First-principles data

Within r2SCAN+U, MnPtSnO6 [P42nm] is found to have an electron density of states mass of 1.9 m_e, an effective density of conduction states at 300 K of 6.6e+19 per cm³, a distance to the next conduction band of its spin of 0.17 eV, a hole mass of 5.2 m_e, a hole density of states mass of 7.0 m_e and an effective density of valence states at 300 K of 4.6e+20 per cm³.
Li₃AcP₂ [P3̄m1, no. 164] was studied in r²SCAN, where its electron density of states mass equals 1.0 m_e, its effective density of conduction states at 300 K equals 2.5e+19 per cm³, its distance to the next conduction band equals 1.96 eV, its hole mass equals 0.56 m_e, its hole density of states mass equals 2.4 m_e and its effective density of valence states at 300 K equals 9.3e+19 per cm³.
Within r2SCAN+U, Ba₃MnFe₂O₈ [P3̄m1, no. 164] is found to have an electron density of states mass of 5.7 m_e, an effective density of conduction states at 300 K of 3.4e+20 per cm³, a distance to the next conduction band of its spin of 0.29 eV, a hole mass of 5.1 m_e, a hole density of states mass of 7.9 m_e and an effective density of valence states at 300 K of 5.6e+20 per cm³.
Within r2SCAN+rVV10, CaGaNpCl₆ [P3̄1c, no. 163] is found to have an electron density of states mass of 32 m_e, an effective density of conduction states at 300 K of 4.6e+21 per cm³, a distance to the next conduction band of its spin of 0.00 eV, a distance to the conduction bottom of the other spin of 0.82 eV, a hole mass of 44 m_e and a hole density of states mass of 15 m_e.
Ba₂LuAg₅S₆ [C2/m, no. 12] was studied in r²SCAN, where its electron density of states mass equals 0.57 m_e, its effective density of conduction states at 300 K equals 1.1e+19 per cm³, its distance to the next conduction band equals 0.58 eV, its hole mass equals 1.0 m_e, its hole density of states mass equals 1.1 m_e and its effective density of valence states at 300 K equals 2.9e+19 per cm³.
CmPN2 [C2/c] was studied in r²SCAN, where its electron density of states mass equals 1.1 m_e, its effective density of conduction states at 300 K equals 3e+19 per cm³, its distance to the next conduction band of its spin equals 0.44 eV, its hole mass equals 1.5 m_e, its hole density of states mass equals 5.1 m_e and its effective density of valence states at 300 K equals 2.9e+20 per cm³.
Within r2SCAN+rVV10, Cs₂PaOBr₅ [I4mm, no. 107] is found to have an electron density of states mass of 30 m_e, an effective density of conduction states at 300 K of 4e+21 per cm³, a distance to the next conduction band of 0.16 eV, a hole mass of 2.1 m_e, a hole density of states mass of 5.3 m_e and an effective density of valence states at 300 K of 3.1e+20 per cm³.
barium tellurite [P2₁, no. 4] was studied in r²SCAN, where its electron density of states mass equals 5.3 m_e, its effective density of conduction states at 300 K equals 3.1e+20 per cm³, its distance to the next conduction band equals 0.00 eV, its hole mass equals 11 m_e, its hole density of states mass equals 7.7 m_e and its effective density of valence states at 300 K equals 5.3e+20 per cm³.
C₁₁H₇ClFN₃O [P1̄, no. 2] was studied in r2SCAN+rVV10, where its electron density of states mass equals 6.9 m_e, its effective density of conduction states at 300 K equals 4.5e+20 per cm³, its distance to the next conduction band equals 0.06 eV, its hole mass equals 2.8 m_e, its hole density of states mass equals 6.7 m_e and its effective density of valence states at 300 K equals 4.3e+20 per cm³.
RbSn(SO4)2 [P-3] was studied in r²SCAN, where its electron density of states mass equals 1.0 m_e, its effective density of conduction states at 300 K equals 2.6e+19 per cm³, its distance to the next conduction band of its spin equals 3.96 eV, its distance to the conduction bottom of the other spin equals 3.76 eV, its hole mass equals 24 m_e and its hole density of states mass equals 19 m_e.
Within r2SCAN+rVV10, C13H4F5N [P-1] is found to have an electron density of states mass of 4.4 m_e, an effective density of conduction states at 300 K of 2.3e+20 per cm³, a distance to the next conduction band of 0.34 eV, a hole mass of 5.6 m_e, a hole density of states mass of 6.2 m_e and an effective density of valence states at 300 K of 3.9e+20 per cm³.
cesium hexafluorocobaltate(IV) [Fm3̄m, no. 225] was studied in r2SCAN+U, where its electron density of states mass equals 22 m_e, its effective density of conduction states at 300 K equals 2.6e+21 per cm³, its distance to the next conduction band of its spin equals 1.11 eV, its distance to the conduction bottom of the other spin equals 0.44 eV, its hole mass equals 8.3 m_e and its hole density of states mass equals 6.7 m_e.
LaAgSe2 [Cc] was studied in r2SCAN+rVV10, where its electron density of states mass equals 0.43 m_e, its effective density of conduction states at 300 K equals 7e+18 per cm³, its distance to the next conduction band equals 0.05 eV, its hole mass equals 0.69 m_e, its hole density of states mass equals 0.77 m_e and its effective density of valence states at 300 K equals 1.7e+19 per cm³.
Within r2SCAN+rVV10, K₃TlPa₂Se₆ [C2/m, no. 12] is found to have an electron density of states mass of 9.4 m_e, an effective density of conduction states at 300 K of 7.3e+20 per cm³, a distance to the next conduction band of its spin of 0.06 eV, a hole density of states mass of 19 m_e, an effective density of valence states at 300 K of 2.2e+21 per cm³ and a distance to the next valence band of its spin of 0.06 eV.
alpha-barium pentafluoroaluminate was studied in r²SCAN, where its electron density of states mass equals 0.50 m_e, its effective density of conduction states at 300 K equals 8.9e+18 per cm³, its distance to the next conduction band equals 0.64 eV, its hole mass equals 15 m_e, its hole density of states mass equals 12 m_e and its effective density of valence states at 300 K equals 9.9e+20 per cm³.
Within r2SCAN+rVV10, Fr₂Rb₂OAt₂ [I4/mmm, no. 139] is found to have an electron density of states mass of 0.27 m_e, an effective density of conduction states at 300 K of 3.6e+18 per cm³, a distance to the next conduction band of 1.02 eV, a hole mass of 2.0 m_e, a hole density of states mass of 6.7 m_e and an effective density of valence states at 300 K of 4.3e+20 per cm³.
La₃Al₅S₁₂ [Ia3̄d, no. 230] was studied in r²SCAN, where its electron density of states mass equals 0.60 m_e, its effective density of conduction states at 300 K equals 1.2e+19 per cm³, its distance to the next conduction band equals 0.13 eV, its hole mass equals 1.5 m_e, its hole density of states mass equals 2.6 m_e and its effective density of valence states at 300 K equals 1.1e+20 per cm³.
CsSm2Ag3Te5 [Cmcm] was studied in r2SCAN+rVV10, where its electron density of states mass equals 0.68 m_e, its effective density of conduction states at 300 K equals 1.4e+19 per cm³, its distance to the next conduction band equals 0.00 eV, its hole mass equals 0.38 m_e, its hole density of states mass equals 0.48 m_e and its effective density of valence states at 300 K equals 8.4e+18 per cm³.
Within r2SCAN+rVV10, C₁₃H₁₈BrNO₂ [P1̄, no. 2] is found to have an electron density of states mass of 5.5 m_e, an effective density of conduction states at 300 K of 3.3e+20 per cm³, a distance to the next conduction band of 0.06 eV, a hole mass of 14 m_e, a hole density of states mass of 9.6 m_e and an effective density of valence states at 300 K of 7.5e+20 per cm³.
Within r2SCAN+rVV10, Yb(OH)₂Cl [Pnma, no. 62] is found to have an electron density of states mass of 43 m_e, an effective density of conduction states at 300 K of 7e+21 per cm³, a distance to the next conduction band of its spin of 0.00 eV, a hole mass of 2.1 m_e, a hole mass within layers of 1.7 m_e and a hole density of states mass of 2.8 m_e.
Within r2SCAN+rVV10, C₁₂H₁₂O₂ [P2₁/c, no. 14] is found to have an electron density of states mass of 2.7 m_e, an effective density of conduction states at 300 K of 1.1e+20 per cm³, a distance to the next conduction band of 0.41 eV, a hole mass of 4.0 m_e, a hole density of states mass of 6.6 m_e and an effective density of valence states at 300 K of 4.3e+20 per cm³.
Within r2SCAN+rVV10, KErSnBr₆ [P312, no. 149] is found to have an electron density of states mass of 3.0 m_e, an effective density of conduction states at 300 K of 1.3e+20 per cm³, a distance to the next conduction band of 0.09 eV, a hole mass of 4.2 m_e, a hole density of states mass of 6.1 m_e and an effective density of valence states at 300 K of 3.8e+20 per cm³.
Within r2SCAN+rVV10, C₁₂H₈Cl₂CoN₄ [Fdd2, no. 43] is found to have an electron density of states mass of 14 m_e, an effective density of conduction states at 300 K of 1.2e+21 per cm³, a distance to the next conduction band of its spin of 0.00 eV, a distance to the conduction bottom of the other spin of 0.20 eV, a hole mass of 28 m_e and a hole density of states mass of 10 m_e.
BaGe₂F₆ [C2/c, no. 15] was studied in r²SCAN, where its electron density of states mass equals 3.6 m_e, its effective density of conduction states at 300 K equals 1.7e+20 per cm³, its distance to the next conduction band equals 0.30 eV, its hole mass equals 3.5 m_e, its hole density of states mass equals 4.1 m_e and its effective density of valence states at 300 K equals 2.1e+20 per cm³.
Within r²SCAN, Zr₃Pt₄Sb₄ [I4̄2m, no. 121] is found to have an electron density of states mass of 0.65 m_e, an effective density of conduction states at 300 K of 1.3e+19 per cm³, a distance to the next conduction band of 0.04 eV, a hole mass of 0.56 m_e, a hole density of states mass of 1.8 m_e and an effective density of valence states at 300 K of 6.1e+19 per cm³.
LaMg₃As₃ [R3̄, no. 148] was studied in r2SCAN+rVV10, where its electron density of states mass equals 2.8 m_e, its effective density of conduction states at 300 K equals 1.2e+20 per cm³, its distance to the next conduction band equals 0.31 eV, its hole mass equals 0.46 m_e, its hole density of states mass equals 0.59 m_e and its effective density of valence states at 300 K equals 1.1e+19 per cm³.
LiYPaS₄ [Imma, no. 74] was studied in r2SCAN+rVV10, where its electron density of states mass equals 0.92 m_e, its effective density of conduction states at 300 K equals 2.2e+19 per cm³, its distance to the next conduction band of its spin equals 0.00 eV, its distance to the conduction bottom of the other spin equals 0.18 eV, its hole mass equals 12 m_e and its hole density of states mass equals 7.2 m_e.
Within r2SCAN+rVV10, KAg₂SbS₄ [I4̄2m, no. 121] is found to have an electron density of states mass of 0.26 m_e, an effective density of conduction states at 300 K of 3.4e+18 per cm³, a distance to the next conduction band of 2.02 eV, a hole mass of 0.59 m_e, a hole density of states mass of 0.59 m_e and an effective density of valence states at 300 K of 1.1e+19 per cm³.
Ca3MoN4 [Pmn21] was studied in r²SCAN, where its electron density of states mass equals 2.3 m_e, its effective density of conduction states at 300 K equals 9e+19 per cm³, its distance to the next conduction band equals 0.09 eV, its hole mass equals 3.9 m_e, its hole density of states mass equals 4.4 m_e and its effective density of valence states at 300 K equals 2.3e+20 per cm³.
Within r2SCAN+rVV10, Ag₄Hg₃Sn₂Se₉ [P1, no. 1] is found to have an electron density of states mass of 0.15 m_e, an effective density of conduction states at 300 K of 1.4e+18 per cm³, a distance to the next conduction band of 0.91 eV, a hole mass of 1.0 m_e, a hole density of states mass of 1.6 m_e and an effective density of valence states at 300 K of 5.3e+19 per cm³.
MnGa₂Br₂Cl₆ [C2/m, no. 12] was studied in r2SCAN+U+rVV10, where its electron density of states mass equals 0.59 m_e, its effective density of conduction states at 300 K equals 1.1e+19 per cm³, its distance to the next conduction band of its spin equals 0.37 eV, its hole mass equals 7.1 m_e, its hole density of states mass equals 8.8 m_e and its effective density of valence states at 300 K equals 6.6e+20 per cm³.
TlPb₃Br₇ [C2/m, no. 12] was studied in r2SCAN+rVV10, where its electron density of states mass equals 1.1 m_e, its effective density of conduction states at 300 K equals 2.9e+19 per cm³, its distance to the next conduction band equals 0.32 eV, its hole mass equals 1.2 m_e, its hole density of states mass equals 3.4 m_e and its effective density of valence states at 300 K equals 1.6e+20 per cm³.